Computed values

crystal	system	functional	remark	result
polar o-ZrO2 with 6.25% of the cations replaced by Nd and 1.56% of the O sites left vacant as compensation	(111) film at -2% biaxial strain, one quasi-random Zr30Nd2O63 cell, uniform polarization reversal with the polar and spacer layers swapping roles	HSE06 on r²SCAN+rVV10 geometries	4f levels left out	calculated VBM–CBM gap (at the transition state) 4.95 eV
anti-aligned MgCl2-on-GaS bilayer in the AbbA BaC registry	sites lettered from the bottom, anions in capitals, strained to a common lattice	HSE06 on r²SCAN+rVV10 geometries	not checked against measurements	calculated VBM–CBM gap 3.21 eV
8-formula-unit perovskite BaTiO3 cell containing 1 In and 1 Ta in place of Ti atoms	lowest arrangement found, stress-free, space group Cm	PBEsol	not checked against measurements	calculated VBM–CBM gap 2.12 eV
layered hexagonal GaN alloyed with Ca and Sn (16.7% and 16.7% of the cation sublattice, respectively), flat layers imposed	stress-free, one quasi-random Ga32Ca8Sn8N48 cell	HSE06 on r²SCAN+rVV10 geometries	this method missed its lab check	calculated VBM–CBM gap (counting any defect levels) 1.57 eV
zb-Zn0.67Mg0.33O:Ce with Ce on 2.08% of cation sites and compensating cation vacancies on 2.08%	stress-free, one quasi-random Zn30Mg16CeO48 cell	HSE06 on r²SCAN+rVV10 geometries	this method missed its lab check	calculated VBM–CBM gap (counting any defect levels) 2.96 eV
monoclinic (P21/c) Hf0.25Zr0.75O2 with Sr on 3.12% of the cation sites and compensating vacancies on 1.56% of the O sites	stress-free, one quasi-random Zr24Hf7SrO63 cell	HSE06 on r²SCAN+rVV10 geometries	not checked against measurements	calculated VBM–CBM gap (counting any defect levels) 5.18 eV
a CuInP2S6-type monolayer of AgLaP2S6	relaxed from a polar start, dipole pointing down	HSE06 on r²SCAN+rVV10 geometries	not checked against measurements; another form is lower than the polar one	calculated VBM–CBM gap 3.38 eV
SrTiO3-based perovskite alloy with 1 Ba on the Sr sublattice and 1 Hf on the Ti sublattice per 8 formula units	one quasi-random cell, stress-free, space group R3	PBEsol	not checked against measurements	calculated VBM–CBM gap 2.28 eV